Calculated properties

Calculations on SnReSe2Te2 (Pm) with r2SCAN+rVV10 yield a ⟨d⟩ from the Sn site to its 6 NNs of 2.890 Å.